Calculated properties

## SiBi₄Se₇ (P-3m1, No. 164), (0001) in-plane biaxial strain of -4.5%
rVV10 results
calculated band gap: 0.29 eV

## UCuAs₂ (P4/nmm, No. 129), (001) in-plane biaxial strain of +1%
r²SCAN results
density of states within about 0.2 eV of the Fermi level: 0.684 states/eV per atom
spin polarisation near the Fermi level: 79.32 %
energy relative to the unstrained cell: 2.164 meV/atom
mean in-plane stress, positive in tension: 1.751 GPa